Relaxed structures from a DFT study of an adatom of F on free-standing monolayer WS2 (2H) under 4% biaxial tension

They can include metastable forms and reference structures, such as a clean host or a free molecule. Learned potentials proposed many of the starting structures, and made any amorphous part.

A slab (FS72W36, charge +2, net moment 1 μB), relaxed in r2SCAN+rVV10:
109
Lattice="19.7807 0 0 -9.8903 17.1306 0 0 0 19" pbc="T T F"
S 0.014 1.927 7.295
S 3.304 1.907 7.306
S 6.596 1.905 7.303
S 9.887 1.905 7.303
S 13.179 1.907 7.307
S 16.468 1.928 7.295
S -1.649 4.761 7.306
S 1.654 4.767 7.301
S 4.948 4.759 7.302
S 8.242 4.758 7.303
S 11.535 4.759 7.303
S 14.829 4.766 7.302
S -3.298 7.614 7.303
S 0.001 7.614 7.303
S 3.298 7.612 7.304
S 6.594 7.61 7.303
S 9.889 7.609 7.303
S 13.185 7.612 7.304
S -4.946 10.467 7.303
S -1.649 10.468 7.305
S 1.648 10.467 7.304
S 4.94 10.459 7.302
S 8.241 10.459 7.307
S 11.543 10.458 7.302
S -6.591 13.322 7.306
S -3.296 13.324 7.303
S -0.001 13.324 7.304
S 3.293 13.322 7.307
S 6.579 13.298 7.295
S 9.904 13.298 7.295
S -8.214 16.179 7.295
S -4.935 16.179 7.302
S -1.649 16.18 7.304
S 1.637 16.179 7.302
S 4.916 16.179 7.295
S 8.241 16.178 7.368
W 0.08 0.046 8.822
W 6.597 0.003 8.825
W 9.886 0.003 8.825
W 16.403 0.046 8.823
W -1.649 2.856 8.825
W 1.655 2.871 8.826
W 4.952 2.859 8.825
W 8.241 2.856 8.825
W 11.531 2.859 8.826
W 14.828 2.871 8.826
W 0.004 5.713 8.824
W 3.301 5.711 8.825
W 6.594 5.709 8.825
W 9.889 5.709 8.825
W 13.182 5.711 8.825
W 16.479 5.713 8.825
W -1.649 8.564 8.824
W 1.649 8.564 8.825
W 4.946 8.56 8.825
W 8.241 8.556 8.826
W 11.537 8.56 8.825
W 14.834 8.564 8.824
W -3.298 11.42 8.824
W 0 11.42 8.825
W 3.296 11.414 8.826
W 6.583 11.405 8.827
W 9.9 11.405 8.826
W 13.187 11.414 8.825
W 8.242 14.182 8.823
W -8.241 14.274 8.825
W -4.94 14.277 8.825
W -1.649 14.276 8.825
W 1.643 14.277 8.826
W 4.943 14.274 8.826
W -6.576 17.128 8.826
W 3.279 17.128 8.827
S 8.242 16.178 10.11
S 3.306 1.909 10.346
S 6.596 1.905 10.347
S 9.886 1.906 10.347
S 13.177 1.909 10.347
S -1.649 4.761 10.343
S 1.654 4.768 10.348
S 4.949 4.759 10.347
S 8.241 4.758 10.346
S 11.534 4.76 10.347
S 14.829 4.769 10.349
S -3.298 7.614 10.346
S 0 7.614 10.346
S 3.297 7.612 10.346
S 6.594 7.609 10.347
S 9.889 7.609 10.347
S 13.186 7.612 10.346
S -4.945 10.467 10.346
S -1.649 10.468 10.344
S 1.647 10.467 10.346
S 4.939 10.458 10.349
S 8.242 10.456 10.347
S 11.545 10.458 10.349
S -6.591 13.322 10.343
S -3.296 13.323 10.346
S -0.002 13.323 10.346
S 3.294 13.322 10.344
S -4.934 16.178 10.349
S -1.649 16.18 10.346
S 1.636 16.178 10.35
S 0.015 1.93 10.353
S 16.468 1.93 10.354
S 6.577 13.296 10.354
S 9.906 13.296 10.354
S -8.211 16.178 10.354
S 4.914 16.178 10.354
F 8.241 16.176 11.705

A slab (FS72W36, charge +1), relaxed in r2SCAN+rVV10:
109
Lattice="19.7807 0 0 -9.8903 17.1306 0 0 0 19" pbc="T T F"
S 0.014 1.928 7.291
S 3.305 1.908 7.3
S 6.597 1.906 7.295
S 9.888 1.906 7.296
S 13.179 1.908 7.301
S 16.47 1.928 7.291
S -1.648 4.763 7.3
S 1.655 4.768 7.295
S 4.949 4.76 7.295
S 8.242 4.758 7.296
S 11.535 4.759 7.295
S 14.83 4.768 7.295
S -3.297 7.615 7.295
S 0.001 7.616 7.295
S 3.298 7.613 7.296
S 6.595 7.609 7.295
S 9.89 7.609 7.295
S 13.187 7.613 7.296
S -4.943 10.467 7.295
S -1.648 10.469 7.296
S 1.647 10.467 7.296
S 4.94 10.458 7.296
S 8.242 10.459 7.301
S 11.545 10.458 7.295
S -6.589 13.321 7.3
S -3.294 13.323 7.295
S -0.001 13.323 7.296
S 3.292 13.321 7.301
S 6.579 13.299 7.291
S 9.905 13.299 7.291
S -8.213 16.178 7.291
S -4.933 16.179 7.295
S -1.648 16.179 7.296
S 1.637 16.179 7.296
S 4.917 16.178 7.291
S 8.242 16.178 7.353
W 0.076 0.043 8.818
W 6.598 0.003 8.819
W 9.886 0.003 8.82
W 16.409 0.043 8.819
W -1.648 2.859 8.821
W 1.656 2.871 8.821
W 4.953 2.859 8.82
W 8.242 2.856 8.819
W 11.532 2.859 8.821
W 14.829 2.872 8.821
W -3.301 5.716 8.819
W 0.005 5.716 8.819
W 3.302 5.712 8.819
W 6.595 5.709 8.819
W 9.89 5.709 8.819
W 13.183 5.712 8.819
W -4.945 8.565 8.819
W -1.648 8.565 8.819
W 1.649 8.565 8.819
W 4.946 8.56 8.82
W 8.242 8.557 8.82
W 11.539 8.56 8.819
W -6.59 11.414 8.82
W -3.296 11.42 8.819
W 0 11.42 8.819
W 3.294 11.414 8.821
W 6.583 11.406 8.822
W 9.902 11.406 8.821
W 8.242 14.187 8.819
W -8.238 14.273 8.821
W -4.938 14.276 8.82
W -1.648 14.275 8.819
W 1.642 14.276 8.821
W 4.942 14.273 8.821
W -6.575 17.128 8.821
W 3.279 17.128 8.822
S 8.243 16.178 10.106
S 0.015 1.932 10.349
S 3.308 1.909 10.342
S 6.597 1.905 10.344
S 9.887 1.906 10.344
S 13.177 1.909 10.343
S 16.469 1.932 10.349
S -1.648 4.765 10.34
S 1.655 4.77 10.344
S 4.949 4.76 10.344
S 8.242 4.758 10.343
S 11.535 4.76 10.344
S 14.83 4.771 10.345
S -3.297 7.616 10.343
S 0 7.616 10.343
S 3.297 7.613 10.343
S 6.594 7.609 10.344
S 9.891 7.609 10.344
S 13.187 7.613 10.343
S -4.942 10.467 10.343
S -1.648 10.468 10.341
S 1.646 10.467 10.343
S 4.938 10.457 10.345
S 8.242 10.456 10.343
S 11.547 10.457 10.345
S -6.587 13.32 10.34
S -3.294 13.322 10.343
S -0.002 13.322 10.344
S 3.291 13.32 10.341
S 6.577 13.296 10.349
S 9.908 13.296 10.349
S -8.209 16.177 10.349
S -4.931 16.178 10.345
S -1.648 16.179 10.343
S 1.635 16.178 10.346
S 4.913 16.177 10.349
F 8.242 16.176 11.709

A slab (FS72W36, net moment 1 μB), relaxed in r2SCAN+rVV10:
109
Lattice="19.7807 0 0 -9.8903 17.1306 0 0 0 19" pbc="T T F"
S 9.889 1.904 7.15
S 11.538 4.759 7.15
S 11.542 10.467 7.15
S -4.942 16.176 7.15
S -1.648 16.178 7.15
S 0 1.904 7.16
S 3.295 1.904 7.154
S 6.593 1.904 7.15
S 13.186 1.904 7.151
S 16.484 1.907 7.153
S -1.647 4.758 7.156
S 1.648 4.758 7.156
S 4.944 4.759 7.153
S 8.241 4.759 7.151
S 14.836 4.762 7.151
S -3.295 7.614 7.152
S 0.002 7.613 7.155
S 3.297 7.613 7.155
S 6.593 7.614 7.153
S 9.889 7.614 7.151
S 13.188 7.614 7.15
S -4.943 10.468 7.151
S -1.646 10.468 7.153
S 1.65 10.468 7.155
S 4.946 10.469 7.157
S 8.24 10.47 7.154
S -6.592 13.323 7.152
S -3.295 13.322 7.151
S 0.001 13.322 7.152
S 3.298 13.323 7.156
S 6.593 13.323 7.16
S 9.894 13.323 7.153
S -8.239 16.176 7.152
S 1.646 16.177 7.151
S 4.942 16.177 7.153
S 8.246 16.177 7.157
W 6.595 0 8.672
W 9.889 0 8.672
W 13.182 0 8.673
W 16.475 0.005 8.67
W -1.648 2.856 8.68
W 1.648 2.856 8.679
W 4.945 2.855 8.674
W 8.241 2.855 8.672
W 11.537 2.856 8.672
W 14.833 2.86 8.673
W -3.297 5.711 8.675
W 0.001 5.711 8.678
W 3.298 5.71 8.677
W 6.593 5.71 8.675
W 9.89 5.711 8.672
W 13.187 5.712 8.672
W -4.944 8.565 8.673
W -1.647 8.565 8.676
W 1.649 8.565 8.677
W 4.946 8.565 8.677
W 8.242 8.566 8.674
W 11.54 8.564 8.672
W -6.591 11.419 8.673
W -3.295 11.42 8.674
W 0.001 11.42 8.676
W 3.297 11.419 8.678
W 6.593 11.421 8.68
W 9.896 11.418 8.673
W -8.238 14.274 8.676
W -4.942 14.274 8.673
W -1.648 14.275 8.673
W 1.647 14.275 8.675
W 4.945 14.275 8.68
W 8.25 14.268 8.685
W -9.879 17.128 8.684
W -6.588 17.127 8.672
S 0.001 1.907 10.205
S 3.299 1.901 10.197
S 6.594 1.903 10.195
S 9.889 1.904 10.194
S 13.185 1.905 10.194
S 16.479 1.911 10.197
S -1.649 4.761 10.2
S 1.65 4.76 10.201
S 4.946 4.757 10.198
S 8.242 4.758 10.195
S 11.538 4.759 10.194
S 14.833 4.762 10.196
S -3.297 7.614 10.197
S 0 7.614 10.2
S 3.298 7.613 10.2
S 6.595 7.613 10.198
S 9.891 7.613 10.195
S 13.187 7.614 10.195
S -4.943 10.468 10.196
S -1.648 10.469 10.197
S 1.648 10.468 10.2
S 4.945 10.467 10.201
S 8.246 10.468 10.198
S 11.543 10.466 10.195
S -6.59 13.322 10.197
S -3.295 13.323 10.196
S -0.001 13.324 10.197
S 3.294 13.323 10.2
S 6.591 13.321 10.205
S 9.9 13.311 10.199
S -8.226 16.177 10.198
S -4.941 16.177 10.195
S -1.648 16.179 10.195
S 1.644 16.179 10.196
S 4.937 16.18 10.197
S 8.276 16.159 10.171
F 8.961 15.77 11.85

A slab (FS72W36, net moment 1 μB), relaxed in r2SCAN+rVV10:
109
Lattice="19.7807 0 0 -9.8903 17.1306 0 0 0 19" pbc="T T F"
S 0.017 1.936 7.302
S 3.307 1.911 7.311
S 6.599 1.905 7.307
S 9.889 1.906 7.306
S 13.179 1.908 7.312
S 16.47 1.932 7.298
S -1.648 4.767 7.311
S 1.656 4.772 7.305
S 4.95 4.761 7.307
S 8.243 4.758 7.307
S 11.536 4.759 7.306
S 14.831 4.771 7.306
S -3.296 7.617 7.306
S 0.001 7.617 7.306
S 3.296 7.614 7.306
S 6.595 7.608 7.307
S 9.892 7.609 7.306
S 13.188 7.612 7.307
S -4.94 10.466 7.307
S -1.647 10.468 7.307
S 1.646 10.466 7.306
S 4.937 10.455 7.304
S 8.241 10.456 7.31
S 11.547 10.456 7.308
S -6.583 13.318 7.31
S -3.292 13.321 7.307
S -0.002 13.322 7.305
S 3.29 13.32 7.311
S 6.574 13.293 7.301
S 9.911 13.296 7.303
S -8.207 16.175 7.304
S -4.93 16.179 7.308
S -1.647 16.179 7.307
S 1.636 16.177 7.305
S 4.913 16.177 7.297
S 8.242 16.179 7.377
W 3.318 0.001 8.83
W 6.602 0.002 8.829
W 9.887 0.002 8.828
W 0.088 0.053 8.826
W 16.393 0.052 8.824
W -1.651 2.862 8.828
W 1.66 2.879 8.829
W 4.955 2.859 8.829
W 8.244 2.856 8.828
W 11.532 2.859 8.829
W 14.83 2.874 8.829
W -3.3 5.719 8.828
W 0.006 5.718 8.828
W 3.302 5.716 8.828
W 6.596 5.709 8.828
W 9.891 5.709 8.828
W 13.184 5.712 8.828
W -4.943 8.565 8.828
W -1.648 8.567 8.828
W 1.649 8.566 8.828
W 4.943 8.559 8.828
W 8.244 8.556 8.828
W 11.541 8.557 8.828
W -6.586 11.414 8.829
W -3.293 11.419 8.828
W 0 11.42 8.828
W 3.294 11.411 8.827
W 6.578 11.399 8.828
W 9.9 11.402 8.829
W 8.239 14.172 8.825
W -8.229 14.268 8.829
W -4.935 14.273 8.829
W -1.646 14.274 8.828
W 1.639 14.275 8.828
W 4.939 14.274 8.827
W 3.278 17.126 8.828
S 8.242 16.177 10.092
S 3.308 1.912 10.348
S 13.178 1.909 10.346
S -1.648 4.767 10.345
S 4.95 4.761 10.349
S 8.243 4.758 10.35
S 0.001 7.618 10.35
S 3.296 7.614 10.35
S 6.594 7.609 10.349
S 13.188 7.612 10.35
S -4.94 10.466 10.35
S -1.647 10.468 10.349
S 1.646 10.467 10.349
S 8.24 10.455 10.347
S 11.548 10.456 10.349
S -6.583 13.318 10.347
S -3.291 13.321 10.35
S -0.002 13.322 10.35
S 3.29 13.32 10.344
S -4.929 16.178 10.35
S -1.646 16.179 10.349
S 0.017 1.938 10.352
S 6.599 1.905 10.35
S 9.889 1.905 10.35
S 16.47 1.934 10.356
S 1.656 4.774 10.352
S 11.536 4.759 10.35
S 14.831 4.772 10.351
S -3.295 7.617 10.35
S 9.892 7.608 10.35
S 4.936 10.455 10.351
S 6.572 13.291 10.352
S 9.912 13.294 10.352
S -8.205 16.175 10.352
S 1.635 16.176 10.351
S 4.911 16.176 10.355
F 8.233 16.179 11.703

A slab (FS72W36, net moment 1 μB), relaxed in r2SCAN+rVV10:
109
Lattice="19.7807 0 0 -9.8903 17.1306 0 0 0 19" pbc="T T F"
S 3.293 1.897 7.149
S 6.589 1.897 7.148
S 9.883 1.897 7.147
S 13.177 1.896 7.147
S 16.474 1.896 7.15
S 1.641 4.757 7.149
S 4.939 4.754 7.148
S 8.236 4.754 7.147
S 11.532 4.754 7.148
S 3.289 7.612 7.148
S 6.587 7.61 7.147
S 9.884 7.61 7.148
S 1.639 10.464 7.149
S 4.937 10.464 7.147
S 8.236 10.465 7.148
S -0.009 13.318 7.15
S 3.287 13.318 7.148
S 6.583 13.318 7.147
S -1.657 16.172 7.149
S 1.639 16.172 7.148
S 4.936 16.173 7.149
S -0.011 1.896 7.155
S -1.656 4.754 7.157
S 14.83 4.754 7.151
S -3.304 7.609 7.153
S -0.009 7.608 7.153
S 13.181 7.609 7.15
S -4.953 10.464 7.152
S -1.657 10.463 7.151
S 11.532 10.465 7.15
S -6.601 13.319 7.154
S -3.305 13.318 7.151
S 9.884 13.321 7.152
S -8.249 16.174 7.157
S -4.954 16.173 7.153
S 8.232 16.173 7.15
W 4.944 2.85 8.67
W 11.53 2.85 8.669
W 14.823 2.847 8.67
W 18.114 2.848 8.681
W 1.651 2.856 8.667
W 8.236 2.85 8.669
W -0.008 5.706 8.677
W 3.292 5.711 8.67
W 6.588 5.706 8.669
W 9.884 5.706 8.67
W 13.18 5.705 8.672
W 16.478 5.706 8.676
W -1.657 8.561 8.675
W 1.641 8.562 8.672
W 4.939 8.562 8.669
W 8.235 8.561 8.67
W 11.532 8.561 8.672
W 14.827 8.56 8.674
W -3.305 11.415 8.674
W -0.008 11.415 8.673
W 3.288 11.416 8.67
W 6.585 11.415 8.669
W 9.883 11.416 8.672
W 13.179 11.415 8.674
W -4.952 14.269 8.675
W -1.657 14.27 8.672
W 1.64 14.27 8.671
W 4.935 14.269 8.671
W 8.229 14.268 8.67
W 11.533 14.271 8.677
W -6.6 17.125 8.678
W -3.303 17.125 8.672
W -0.008 17.125 8.67
W 3.287 17.124 8.67
W 6.583 17.124 8.673
W 9.876 17.118 8.682
S -0.039 1.881 10.167
S 3.299 1.899 10.194
S 6.591 1.899 10.193
S 9.883 1.898 10.192
S 13.175 1.897 10.192
S 16.462 1.898 10.196
S -1.657 4.758 10.202
S 1.646 4.761 10.194
S 4.941 4.755 10.191
S 8.236 4.754 10.191
S 11.531 4.753 10.192
S 14.826 4.751 10.195
S -3.305 7.61 10.198
S -0.007 7.611 10.196
S 3.292 7.612 10.193
S 6.587 7.609 10.191
S 9.882 7.609 10.192
S 13.179 7.608 10.195
S -4.953 10.463 10.197
S -1.656 10.465 10.197
S 1.641 10.465 10.194
S 4.938 10.464 10.192
S 8.234 10.464 10.192
S 11.53 10.463 10.195
S -6.6 13.317 10.198
S -3.303 13.318 10.197
S -0.008 13.319 10.194
S 3.288 13.318 10.193
S 6.582 13.316 10.193
S 9.88 13.318 10.195
S -8.246 16.171 10.203
S -4.95 16.173 10.197
S -1.655 16.174 10.194
S 1.639 16.173 10.193
S 4.934 16.172 10.194
S 8.225 16.162 10.196
F -0.711 1.489 11.853

A slab (FS72W36, net moment 1 μB), relaxed in HSE06:
109
Lattice="19.7116 0 0 -9.8558 17.0708 0 0 0 19" pbc="T T F"
S 6.57 1.897 7.149
S 9.855 1.897 7.147
S 13.14 1.897 7.147
S 16.427 1.901 7.149
S 8.212 4.742 7.149
S 11.498 4.743 7.147
S 14.785 4.745 7.147
S -3.283 7.587 7.149
S 9.856 7.587 7.148
S 13.143 7.587 7.147
S -4.925 10.431 7.149
S 11.503 10.43 7.148
S -3.283 13.275 7.149
S 0.002 13.275 7.15
S -4.924 16.12 7.148
S -1.642 16.121 7.148
S 1.64 16.12 7.148
S 4.925 16.12 7.149
S 0.002 1.895 7.159
S 3.284 1.897 7.153
S -1.64 4.741 7.153
S 1.643 4.741 7.154
S 4.928 4.742 7.151
S 0.002 7.586 7.152
S 3.286 7.586 7.153
S 6.571 7.587 7.151
S -1.64 10.431 7.15
S 1.645 10.431 7.152
S 4.929 10.432 7.154
S 8.213 10.433 7.152
S -6.568 13.276 7.151
S 3.288 13.276 7.154
S 6.573 13.277 7.159
S 9.859 13.276 7.153
S -8.211 16.121 7.153
S 8.219 16.119 7.163
W 6.573 -0.001 8.665
W 9.855 0 8.665
W 13.136 -0.001 8.664
W 16.416 0.006 8.663
W -1.642 2.845 8.673
W 1.643 2.846 8.673
W 4.929 2.845 8.668
W 8.213 2.845 8.665
W 11.497 2.846 8.664
W 14.782 2.85 8.664
W -3.285 5.691 8.667
W 0.002 5.691 8.67
W 3.287 5.69 8.67
W 6.571 5.69 8.667
W 9.856 5.69 8.665
W 13.141 5.691 8.664
W -4.926 8.535 8.666
W -1.641 8.535 8.668
W 1.644 8.535 8.67
W 4.929 8.535 8.67
W 8.214 8.535 8.667
W 11.5 8.534 8.665
W -6.567 11.378 8.666
W -3.283 11.379 8.667
W 0.002 11.38 8.668
W 3.286 11.379 8.671
W 6.57 11.38 8.673
W 9.862 11.377 8.667
W -8.209 14.223 8.671
W -4.924 14.224 8.667
W -1.641 14.225 8.666
W 1.642 14.225 8.667
W 4.928 14.225 8.673
W 8.221 14.216 8.682
W -9.843 17.069 8.682
W -6.564 17.068 8.667
S 0.002 1.904 10.194
S 3.289 1.894 10.186
S 6.572 1.896 10.183
S 9.856 1.897 10.182
S 13.139 1.898 10.181
S 16.42 1.905 10.185
S -1.643 4.744 10.187
S 1.644 4.744 10.189
S 4.93 4.741 10.186
S 8.215 4.741 10.183
S 11.498 4.742 10.182
S 14.782 4.745 10.183
S -3.285 7.587 10.185
S 0.001 7.587 10.187
S 3.287 7.586 10.187
S 6.573 7.586 10.186
S 9.858 7.586 10.183
S 13.142 7.586 10.182
S -4.925 10.431 10.184
S -1.641 10.432 10.185
S 1.643 10.431 10.187
S 4.927 10.43 10.189
S 8.217 10.43 10.186
S 11.503 10.428 10.184
S -6.565 13.274 10.185
S -3.282 13.276 10.184
S 0 13.277 10.185
S 3.283 13.277 10.187
S 6.566 13.272 10.194
S 9.868 13.263 10.189
S -8.195 16.12 10.19
S -4.922 16.12 10.184
S -1.641 16.122 10.183
S 1.639 16.123 10.183
S 4.918 16.124 10.185
S 8.242 16.106 10.167
F 8.87 15.743 11.853

A slab (FS72W36, charge -1), relaxed in r2SCAN+rVV10:
109
Lattice="19.7807 0 0 -9.8903 17.1306 0 0 0 19" pbc="T T F"
S -0.009 1.898 7.168
S 3.296 1.896 7.169
S 6.594 1.9 7.173
S 9.891 1.9 7.174
S 13.189 1.896 7.17
S 16.494 1.898 7.169
S -1.648 4.754 7.178
S 1.642 4.761 7.17
S 4.943 4.757 7.171
S 8.242 4.756 7.172
S 11.542 4.757 7.171
S 14.843 4.761 7.17
S -3.294 7.613 7.178
S -0.002 7.613 7.178
S 3.294 7.615 7.174
S 6.592 7.614 7.172
S 9.893 7.614 7.172
S 13.191 7.615 7.174
S -4.943 10.469 7.178
S -1.648 10.469 7.179
S 1.647 10.469 7.178
S 4.943 10.47 7.173
S 8.242 10.472 7.171
S 11.542 10.47 7.173
S -6.592 13.326 7.177
S -3.296 13.323 7.179
S 0 13.323 7.179
S 3.296 13.326 7.177
S 6.588 13.328 7.169
S 9.897 13.328 7.169
S -8.245 16.181 7.178
S -4.946 16.176 7.177
S -1.648 16.176 7.178
S 1.65 16.176 7.177
S 4.949 16.18 7.178
S 8.242 16.19 7.168
W 3.294 -0.002 8.697
W 6.593 -0.002 8.698
W 16.494 0.005 8.703
W 19.772 0.006 8.703
W 1.637 2.848 8.68
W 14.847 2.848 8.681
W 18.133 2.844 8.704
W 4.943 2.852 8.691
W 8.242 2.852 8.695
W 11.542 2.852 8.691
W -3.293 5.708 8.698
W -0.002 5.708 8.698
W 3.294 5.709 8.691
W 6.593 5.709 8.692
W 9.892 5.709 8.693
W 13.191 5.709 8.692
W -4.943 8.565 8.698
W -1.648 8.565 8.7
W 1.647 8.565 8.698
W 4.943 8.566 8.695
W 8.242 8.567 8.692
W 11.541 8.566 8.695
W -6.592 11.422 8.698
W -3.296 11.42 8.701
W 0 11.42 8.701
W 3.296 11.422 8.698
W 6.593 11.424 8.691
W 9.891 11.424 8.691
W -8.242 14.279 8.697
W -4.945 14.275 8.7
W -1.648 14.275 8.701
W 1.649 14.275 8.7
W 4.946 14.279 8.697
W 8.242 14.288 8.681
W 0.001 17.129 8.698
W 3.301 17.129 8.698
S -0.013 1.895 10.234
S 3.285 1.904 10.213
S 6.591 1.904 10.217
S 9.894 1.904 10.217
S 13.2 1.904 10.213
S 16.497 1.896 10.233
S 1.644 4.747 10.213
S 14.841 4.747 10.213
S -1.648 4.75 10.223
S 4.942 4.756 10.212
S 8.242 4.758 10.214
S 11.543 4.756 10.212
S -3.296 7.611 10.221
S 0 7.611 10.221
S 3.296 7.61 10.217
S 6.594 7.614 10.214
S 9.891 7.614 10.214
S 13.189 7.61 10.217
S -4.946 10.468 10.221
S -1.648 10.468 10.223
S 1.65 10.468 10.221
S 4.948 10.471 10.216
S 8.242 10.473 10.212
S 11.537 10.471 10.217
S -6.595 13.325 10.221
S -3.297 13.324 10.223
S 0.001 13.324 10.223
S 3.299 13.325 10.221
S 6.601 13.333 10.213
S 9.884 13.334 10.213
S -8.248 16.183 10.222
S -4.947 16.18 10.22
S -1.648 16.18 10.221
S 1.651 16.18 10.221
S 4.952 16.182 10.222
S 8.242 16.193 10.232
F 18.141 0.957 11.832

A slab (FS72W36, charge -1), relaxed in r2SCAN+rVV10:
109
Lattice="19.7807 0 0 -9.8903 17.1306 0 0 0 19" pbc="T T F"
S 0 1.916 7.175
S 3.29 1.922 7.168
S 6.591 1.918 7.17
S 9.89 1.918 7.171
S 13.19 1.918 7.169
S 16.491 1.922 7.167
S -1.646 4.775 7.175
S 1.646 4.775 7.176
S 4.942 4.776 7.172
S 8.24 4.776 7.171
S 11.54 4.776 7.171
S 14.839 4.776 7.172
S -3.295 7.631 7.176
S 0 7.631 7.177
S 3.295 7.631 7.176
S 6.591 7.632 7.172
S 9.89 7.633 7.17
S 13.19 7.632 7.172
S -4.944 10.487 7.176
S -1.648 10.485 7.178
S 1.648 10.485 7.178
S 4.945 10.487 7.176
S 8.237 10.49 7.168
S 11.544 10.49 7.168
S -6.597 13.342 7.176
S -3.298 13.338 7.176
S 0 13.338 7.176
S 3.298 13.338 7.176
S 6.597 13.342 7.176
S 9.891 13.352 7.167
S -8.251 16.19 7.167
S -4.946 16.188 7.168
S -1.649 16.192 7.172
S 1.649 16.192 7.172
S 4.946 16.188 7.167
S 8.251 16.19 7.166
W 0 0.006 8.701
W 3.286 0.01 8.68
W 6.591 0.014 8.69
W 9.89 0.014 8.693
W 13.19 0.014 8.69
W 16.495 0.01 8.679
W -1.646 2.869 8.695
W 1.645 2.869 8.696
W 4.942 2.87 8.69
W 8.241 2.871 8.691
W 11.54 2.871 8.691
W 14.839 2.87 8.69
W -3.295 5.726 8.696
W 0 5.727 8.698
W 3.295 5.726 8.696
W 6.592 5.728 8.693
W 9.89 5.729 8.691
W 13.189 5.728 8.693
W -4.944 8.583 8.697
W -1.648 8.582 8.699
W 1.648 8.582 8.699
W 4.945 8.583 8.697
W 8.241 8.586 8.69
W 11.54 8.586 8.69
W -6.594 11.44 8.696
W -3.297 11.437 8.699
W 0 11.436 8.699
W 3.297 11.437 8.699
W 6.594 11.441 8.696
W 9.89 11.451 8.679
W -8.251 14.298 8.702
W -4.948 14.29 8.696
W -1.649 14.29 8.696
W 1.65 14.29 8.696
W 4.949 14.291 8.696
W 8.251 14.299 8.701
S 0 1.912 10.22
S 3.292 1.909 10.211
S 6.59 1.918 10.211
S 9.891 1.919 10.212
S 13.191 1.918 10.211
S 16.489 1.908 10.211
S -1.648 4.772 10.219
S 1.648 4.772 10.219
S 4.944 4.772 10.215
S 8.242 4.775 10.213
S 11.539 4.775 10.212
S 14.837 4.772 10.215
S -3.297 7.629 10.219
S 0 7.63 10.221
S 3.298 7.629 10.219
S 6.596 7.633 10.215
S 9.89 7.634 10.211
S 13.185 7.633 10.215
S -4.947 10.487 10.219
S -1.649 10.485 10.221
S 1.649 10.485 10.221
S 4.948 10.487 10.219
S 8.25 10.496 10.212
S 11.531 10.495 10.212
S -6.6 13.344 10.221
S -3.299 13.341 10.219
S 0 13.341 10.219
S 3.3 13.341 10.219
S 6.601 13.345 10.221
S 9.89 13.357 10.232
S -8.255 16.188 10.231
S -4.957 16.196 10.212
S -1.651 16.196 10.215
S 1.652 16.196 10.215
S 4.957 16.197 10.211
S 8.256 16.188 10.232
F 9.881 15.259 11.834

A slab (FS72W36, charge -1), relaxed in HSE06:
109
Lattice="19.7116 0 0 -9.8558 17.0708 0 0 0 19" pbc="T T F"
S -0.01 1.891 7.167
S 3.284 1.889 7.168
S 6.57 1.894 7.172
S 9.857 1.893 7.173
S 13.143 1.889 7.168
S 16.437 1.89 7.167
S -1.642 4.737 7.176
S 1.635 4.744 7.168
S 4.926 4.74 7.17
S 8.213 4.74 7.172
S 11.501 4.74 7.17
S 14.791 4.744 7.168
S -3.283 7.587 7.176
S -0.002 7.587 7.176
S 3.283 7.588 7.172
S 6.569 7.588 7.172
S 9.858 7.588 7.172
S 13.144 7.588 7.172
S -4.926 10.433 7.176
S -1.642 10.433 7.177
S 1.641 10.433 7.176
S 4.926 10.434 7.173
S 8.213 10.435 7.171
S 11.501 10.434 7.173
S -6.57 13.279 7.176
S -3.285 13.277 7.178
S 0 13.277 7.178
S 3.284 13.279 7.176
S 6.565 13.282 7.169
S 9.861 13.282 7.169
S -8.217 16.124 7.177
S -4.929 16.12 7.176
S -1.643 16.12 7.176
S 1.644 16.12 7.176
S 4.932 16.124 7.177
S 8.213 16.134 7.167
W 3.282 -0.001 8.691
W 6.57 -0.001 8.692
W 9.857 -0.001 8.692
W 13.144 -0.001 8.691
W 16.436 0.005 8.698
W 19.702 0.006 8.697
W 1.631 2.838 8.675
W 4.924 2.843 8.685
W 8.213 2.843 8.689
W 11.502 2.843 8.686
W 14.796 2.838 8.675
W 18.07 2.834 8.697
W -3.282 5.688 8.691
W -0.003 5.688 8.691
W 3.282 5.688 8.685
W 6.569 5.689 8.687
W 9.857 5.689 8.687
W 13.145 5.688 8.686
W -4.926 8.535 8.692
W -1.642 8.535 8.693
W 1.641 8.535 8.691
W 4.926 8.536 8.689
W 8.213 8.537 8.687
W 11.5 8.536 8.689
W -6.57 11.382 8.692
W -3.285 11.381 8.694
W 0 11.381 8.694
W 3.285 11.382 8.692
W 6.571 11.384 8.686
W 9.856 11.384 8.686
W -8.214 14.229 8.691
W -4.928 14.225 8.694
W -1.643 14.225 8.694
W 1.643 14.225 8.694
W 4.928 14.229 8.691
W 8.213 14.239 8.676
S -0.013 1.889 10.223
S 3.272 1.898 10.202
S 6.567 1.897 10.206
S 9.859 1.897 10.206
S 13.154 1.898 10.202
S 16.44 1.889 10.222
S -1.642 4.735 10.21
S 1.637 4.73 10.201
S 4.924 4.739 10.202
S 8.213 4.741 10.203
S 11.503 4.739 10.202
S 14.789 4.73 10.201
S -3.285 7.584 10.209
S 0 7.584 10.209
S 3.284 7.583 10.205
S 6.57 7.587 10.204
S 9.856 7.587 10.204
S 13.143 7.583 10.206
S -4.929 10.431 10.209
S -1.643 10.432 10.211
S 1.643 10.431 10.209
S 4.93 10.434 10.206
S 8.213 10.436 10.202
S 11.496 10.435 10.206
S -6.573 13.279 10.209
S -3.285 13.277 10.211
S 0 13.277 10.211
S 3.288 13.279 10.21
S 6.578 13.287 10.202
S 9.848 13.288 10.202
S -8.219 16.126 10.211
S -4.931 16.123 10.209
S -1.643 16.123 10.209
S 1.645 16.123 10.209
S 4.934 16.126 10.211
S 8.213 16.138 10.222
F 18.077 0.957 11.834
